crystal & system & theory & remark & energy cost of straining the stress-free cell [meV per formula unit] & average in-plane stress σ_avg (> 0 for tension) [GPa] \\
\hline
perovskite KNbO3 & (111) film at +2% biaxial strain, space group Cm & r²SCAN+rVV10 & not checked against measurements & 42.5 & 5.1 \\